compound, space group, system, method, remark, result
MnFeAl4 intermetallic, P4/mmm, -, DFT (PBEsol), -, second-order elastic constant C13 108.1 GPa; second-order elastic constant C33 215.9 GPa; second-order elastic constant C44 165.3 GPa; largest local spin magnetic moment μ_spin 1.081 μB; ν (Hill average) 0.224; longitudinal wave speed cL in a polycrystal 7.809 km/s
EuFCl, P4/nmm, -, DFT (PBEsol), -, ΔHf -3.18 eV per atom
discandium carbide (Sc2C), P-3m1, -, DFT-LDA, -, DOS within ~0.4 eV of EF 0.869 states/eV per atom
WMoRh2, P4/mmm, -, RPA@r²SCAN, -, ΔHf -0.16 eV per atom
SbRh3, Pm-3m, -, HSE06 hybrid DFT, -, ΔHf -0.48 eV per atom
Sn3Pb3SeSTe4, P1, "superlattice, 2/2 stacking", r2SCAN meta-GGA, doubtful: the gap is so narrow that the bands may be inverted, hole eff. mass (directional harmonic avg.) 0.100 mₑ
PtAuNiGa intermetallic, P4/nmm, "superlattice, 1/1 stacking", DFT-LDA, -, DOS within ~0.4 eV of EF 0.644 states/eV per atom
barium gallium antimonide (BaGaSb), P3m1, -, SevenNet-0+D3(BJ) (machine-learned potential), doubtful: it relaxed to a cell whose proportions differ from the given one's by over 8%, ΔHf -0.72 eV per atom
vanadium molybdenum germanide (VMoGe4), Cmme, "superlattice, 2/2 stacking", optPBE-vdW, -, ΔHf -0.06 eV per atom
barium copper arsenide (BaCuAs), Cmcm, -, r2SCAN meta-GGA, -, unit-cell parameter a 4.897 Å; b-axis lattice constant 14.70 Å; cell parameter along the c axis 4.928 Å; density 5.164 g cm⁻³; ⟨dNN⟩ 2.635 Å; mean Cu–neighbor distance (4 nearest neighbors) 2.388 Å
Ba2CPNBr2, Cm, -, r2SCAN meta-GGA, -, median optical transition energy 7.147 eV
CaSb2O4, C2/m, -, HSE06 hybrid DFT, -, calculated electronic band gap 3.16 eV
Mg2La3Ga intermetallic, Cmmm, -, r2SCAN meta-GGA, -, volume 29.7 Å³ per atom
Pb2CdS3, Immm, -, rev-vdW-DF2, doubtful: it includes the strain energy of another functional's geometry, ΔHf -0.65 eV per atom
Cs2SnGeCl2Br4, Cm, "superlattice, 1/1 stacking", r2SCAN meta-GGA, -, conduction-band effective mass 0.17 mₑ
lead hafnium zirconium oxide (Pb2HfZrO6), Amm2, "superlattice, 2/2 stacking", vdW-DF-C09, -, calculated electronic band gap 2.60 eV